{"compound": "Mg₂Cd₆S₇Se", "space_group": "P3m1, no. 156", "method": "r2SCAN meta-GGA", "median energy of optical transitions [eV]": 6.489}